ScGeTaO$_{6}$ (P4$_{2}$nm) by r2SCAN shifted to the HSE06 gap → onset of direct absorption at 1 per μm 4.87 eV, calculated onset above band gap 0.81 eV, onset of direct absorption at 10 per μm 5.61 eV, direct absorption at 589 nm 0.00 per μm, efficiency of an ideal solar cell 0.5 μm thick by direct absorption 0.0 %